DFT results

CsZn4BiAs2 (P4/mmm) (at 0.5 GPa) was studied in SCAN, where its average DOS within approximately ±0.2 eV of the Fermi level equals 0.083 states/eV per atom.